{"formula": "Y5NiSe4", "sg": "I4/m", "case": "Br substituting for Se, 1 in 12", "xc": "r²SCAN", "density of states within about 0.4 eV of the Fermi level [states/eV per atom]": 0.552}
{"formula": "ordered Zr0.5Ti0.5Pd", "sg": "P4/mmm, #123", "case": "(110) face, 10.8 Å film", "xc": "r2SCAN-L", "work function [eV]": 3.78}
{"formula": "Fe2CoGe", "sg": "F-43m", "case": "Mo substituting for Co, 1 in 8", "xc": "PET-OMat-S (machine-learned potential)", "substitution energy [eV]": 1.16}
{"formula": "titanium diselenide (TiSe2)", "sg": "C2/m, #12", "case": "point defect In_Ti, 1 in 12", "xc": "optPBE-vdW", "density of states within about 0.4 eV of the Fermi level [states/eV per atom]": 0.282}
{"formula": "Sc5TeSe5", "sg": "P-1", "case": "Br substituting for Se (site 3 of 3), 1 in 15", "xc": "r2SCAN+SOC", "density of states within about 0.4 eV of the Fermi level [states/eV per atom]": 0.498}
{"formula": "HgZn2S3", "case": "(11-20) film, about 8 Å thick (on the ordered crystal's own axes)", "xc": "LDA", "electron affinity [eV]": 4.31}
{"formula": "Rh2O3", "sg": "Pbcn", "xc": "HSE12", "computed smallest direct gap [eV]": 3.207, "lab value": "Rh2O3 (III, Pbca): band gap = 1.2 eV"}
{"formula": "MgZn3Sn2SO7", "sg": "Cm, #8", "case": "middle pair", "xc": "PBEsol", "interaction energy of the pair (negative for attraction) [eV]": -0.768}